Calculated properties

Task: estimate the HSE06 hybrid DFT result for α-La2WO6(110) surface (O-terminated, with 2 O, half a layer of W, La2O, 2 O, O and LaO2 beneath, from the bulk band edges).
Answer: CBM depth below vacuum 3.02 eV

Q: What does r2SCAN meta-GGA give for the (31-1) surface of Ba2SrMoO6 (space group C2/m) (ending in O over O and O, from the bulk band edges)?
A: The CBM depth below vacuum is 3.15 eV.

Task: estimate the r2SCAN meta-GGA result for the (001) surface of CsCN3O6 (space group P21/c) (ending in O (out of NO) over N (out of NO), O, NO, O, CsC, O, N, 2 O, N, O, CsC, O, NO, O, NO, NO and O, from the bulk band edges).
Answer: CBM depth below vacuum 4.47 eV

Q: What does r2SCAN meta-GGA give for triclinic Ca4TiN4(001) surface (space group P-1) (Ca-terminated, with CaN beneath, from the bulk band edges)?
A: The CBM depth below vacuum is 0.36 eV.

Task: estimate the r2SCAN meta-GGA result for orthorhombic NaHF2(010) surface (space group Pnnm) (F-terminated, with NaH beneath, from the bulk band edges).
Answer: CBM depth below vacuum 1.12 eV

Task: estimate the r²SCAN+U result for the (121) surface of VO (space group Pmmn) (ending in VO over VO, from the bulk band edges).
Answer: CBM depth below vacuum 0.51 eV

Q: What does HSE06 hybrid DFT give for the (10-1) surface of patronite VS4 (space group C2/c) (ending in S (out of 3 S) over 2 S (out of 3 S) and S, from the bulk band edges)?
A: The CBM depth below vacuum is 3.57 eV.

Task: estimate the r²SCAN+rVV10 result for orthorhombic Ba3SiI2(010) surface (space group Fddd) (Ba-terminated, with BaSiI2 beneath, from the bulk band edges).
Answer: CBM depth below vacuum 2.28 eV

Q: What does r²SCAN+U give for orthorhombic CaFe4O6(001) surface (space group Cmcm) (CaO-terminated, with O beneath, from the bulk band edges)?
A: The CBM depth below vacuum is 1.94 eV.

Task: estimate the HSE06 hybrid DFT result for monoclinic PtGeSeS2(100) surface (space group C2/m) (S-terminated, with PtS beneath, from the bulk band edges).
Answer: CBM depth below vacuum 4.47 eV

Q: What does r2SCAN meta-GGA give for hexagonal Dy3CoGaSe7(10-10) surface (space group P6_3) (terminated by half a layer of Co, with Se, Se, Se, Dy, Dy, Se, GaSe, Dy, Se, Se, Se, Se, Dy, GaSe, Se, Dy, Dy, Se, Se, Se and 2 Co beneath, from the bulk band edges) (remark: 4f levels left out)?
A: The CBM depth below vacuum is 4.85 eV.

Q: What does HSE06 hybrid DFT give for monoclinic Cu2(AsO4)Cl(100) surface (space group P2_1/m) (terminated by half a layer of Cu, with Cl beneath, from the bulk band edges)?
A: The CBM depth below vacuum is 4.70 eV.

Q: What does r2SCAN meta-GGA give for monoclinic CuInSeS(010) surface (space group Cc) (CuS-terminated, with In beneath, from the bulk band edges)?
A: The CBM depth below vacuum is 4.88 eV.

Task: estimate the HSE06 hybrid DFT result for rhombohedral HgP2(0001) surface (space group R3m) (P-terminated, with P and Hg beneath, from the bulk band edges).
Answer: CBM depth below vacuum 4.61 eV

Q: What does HSE06 hybrid DFT give for cubic Sr6ZrO8(210) surface (space group Fm-3m) (O-terminated, with Sr4O2 beneath, from the bulk band edges)?
A: The CBM depth below vacuum is -0.47 eV.

Task: estimate the HSE06 hybrid DFT result for monoclinic Cu(O2)F3(001) surface (space group P2/m) (F-terminated, with CuF beneath, from the bulk band edges).
Answer: CBM depth below vacuum 7.87 eV

Task: estimate the HSE06 hybrid DFT result for hexagonal SrAs2O6(10-11) surface (space group P6_3/mcm) (O-terminated, with O and As beneath, from the bulk band edges).
Answer: CBM depth below vacuum 3.46 eV

In the lab, Bi2Te3 (R-3m) shows an electron affinity of 5.2 eV.
Task: estimate the HSE06 hybrid DFT result for the (01-111) face of tellurobismuthite (Bi2Te3) (terminated by Te (out of BiTe), with Bi (out of BiTe) and Te beneath, from the bulk band edges).
Answer: CBM depth below vacuum 4.26 eV

Q: What does r2SCAN meta-GGA give for the (10-1) surface of SrZnV2O7 (space group P21/c) (ending in O over ZnO and VO, from the bulk band edges)?
A: The CBM depth below vacuum is 4.25 eV.

Q: What does HSE06 hybrid DFT give for monoclinic NbS4(010) surface (space group C2/c) (S-terminated, with 2 S beneath, from the bulk band edges)?
A: The CBM depth below vacuum is 3.32 eV.

Q: What does HSE06 hybrid DFT give for tetragonal Sr4Bi2O(103) surface (space group I4/mmm) (terminated by half a layer of Sr, with Bi beneath, from the bulk band edges)?
A: The CBM depth below vacuum is 0.78 eV.

Q: What does r²SCAN+rVV10 give for triclinic C28H28CdCl2N8(100) surface (space group P-1) (terminated by half a layer of H, with CH, CH (out of C2H3Cl), C (out of 3 C), H, C, CH, 2 C (out of 3 C), CH2Cl (out of C2H3Cl), H, H, H, C2N2, half a layer of H and H beneath, from the bulk band edges)?
A: The CBM depth below vacuum is 1.47 eV.

Task: estimate the r²SCAN+rVV10 result for the (110) surface of AgMg2GaTe4 (space group I-42m) (ending in AgGaTe2 over Te, from the bulk band edges).
Answer: CBM depth below vacuum 3.93 eV

Q: What does HSE06 hybrid DFT give for tetragonal Ti2Pt2GaSb(001) surface (space group I-42d) (Ti2GaSb-terminated, with 2 Pt beneath, from the bulk band edges)?
A: The CBM depth below vacuum is 3.23 eV.

Q: What does HSE06 hybrid DFT give for the (20-1) surface of Sb2AsSe2 (space group C2/m) (ending in Sb over SbAsSe, from the bulk band edges)?
A: The CBM depth below vacuum is 4.08 eV.

Q: What does r2SCAN meta-GGA give for monoclinic Ag3MgF6(001) surface (space group P2_1/c) (F-terminated, with Ag beneath, from the bulk band edges)?
A: The CBM depth below vacuum is 6.92 eV.

Q: What does r²SCAN+rVV10 give for rhombohedral Na4CdP2(10-11) surface (space group R-3m) (Na-terminated, with Na and P beneath, from the bulk band edges)?
A: The CBM depth below vacuum is 1.78 eV.

Q: What does r²SCAN+U give for the (111) surface of BaMgCoF6 (space group C2/c) (ending in F over Co and F, from the bulk band edges)?
A: The CBM depth below vacuum is 2.44 eV.

Task: estimate the HSE06 hybrid DFT result for monoclinic Cu2HgSiTe2Se2(110) surface (space group C2) (terminated by half a layer of Hg, with Te beneath, from the bulk band edges).
Answer: CBM depth below vacuum 4.15 eV

Task: estimate the HSE06 hybrid DFT result for orthorhombic Y2Se2S(011) surface (space group Immm) (Se-terminated, with Y beneath, from the bulk band edges).
Answer: CBM depth below vacuum 4.34 eV

Task: estimate the r2SCAN meta-GGA result for the (0001) surface of RbScCr2O8 (space group P-3m1) (ending in half a plane of Rb over O, from the bulk band edges).
Answer: CBM depth below vacuum 3.69 eV

Task: estimate the HSE06 hybrid DFT result for the (10-10) surface of hexagonal FeInO3 (space group P63/mmc) (ending in FeO2 over In2O2, from the bulk band edges).
Answer: CBM depth below vacuum 3.43 eV